{"compound": "(110)-oriented InPbCaNaSe4 surface", "space_group": "Imma", "method": "r²SCAN", "E_surf [J/m2]": 0.3}
{"compound": "Sr2Br3F13", "space_group": "P-1", "system": "(001) surface", "method": "r²SCAN", "E_surf [J/m2]": 0.2}
{"compound": "HoScGa intermetallic", "space_group": "Pnma", "system": "(001) slab", "method": "r²SCAN", "E_surf [J/m2]": 1.3}
{"compound": "cadmium zinc oxide Cd2ZnO3", "space_group": "Imm2", "system": "(101) slab", "method": "r²SCAN", "E_surf [J/m2]": 1.2}
{"compound": "BiCuTe2", "space_group": "P3m1", "system": "(0001) surface", "method": "r²SCAN", "E_surf [J/m2]": 0.1}
{"compound": "Lu5Zr3Co16 intermetallic", "space_group": "P3m1", "system": "(0001) slab", "method": "r²SCAN", "E_surf [J/m2]": 1.8}
{"compound": "mercury antimonide HgSb2", "space_group": "P-3m1", "system": "(01-12) slab", "method": "r²SCAN+rVV10", "remark": "perhaps lowered by a distortion", "E_surf [J/m2]": 0.5}
{"compound": "Ge2As2S7", "space_group": "Fdd2", "system": "(100) surface", "method": "r²SCAN", "E_surf [J/m2]": 0.3}
{"compound": "lead bismuth telluride Pb3Bi2Te6", "space_group": "Fddd", "system": "(010) slab", "method": "r²SCAN+rVV10", "E_surf [J/m2]": 0.3}
{"compound": "(116)-oriented CdSiSb2 surface", "space_group": "I-42d", "method": "r²SCAN", "E_surf [J/m2]": 0.5}
{"compound": "strontium beryllium zirconium oxide SrBe4ZrO7", "space_group": "P6_3mc", "system": "(11-20) slab", "method": "r²SCAN", "E_surf [J/m2]": 1.5}
{"compound": "(11-20)-oriented Mn2HgSr2Ba2O9 surface", "space_group": "P321", "method": "r²SCAN+U", "E_surf [J/m2]": 0.8}
{"compound": "(111)-oriented rock salt VH surface", "method": "r²SCAN", "E_surf [J/m2]": 2.1}
{"compound": "InSb2", "space_group": "P-3m1", "system": "(01-12) surface", "method": "r²SCAN", "remark": "perhaps lowered by a distortion", "E_surf [J/m2]": 0.3}
{"compound": "zinc gallium aluminum oxide ZnGaAlO4", "space_group": "Imma", "system": "(110) slab", "method": "r²SCAN", "remark": "may be polar", "E_surf [J/m2]": 2.0}
{"compound": "(100)-oriented BaCuO4 surface", "space_group": "P-1", "method": "r²SCAN+U", "E_surf [J/m2]": 0.4}